DFT results

[r2SCAN meta-GGA] Al₅Ba₂Ca₃In [P-6m2, No. 187]: ρ × λ (worst axis) = 31.5 ×10⁻¹⁶ Ω m²
[r2SCAN meta-GGA] NTi₂VZn [P4/mmm, No. 123]: ρ × λ (worst axis) = 71.5 ×10⁻¹⁶ Ω m²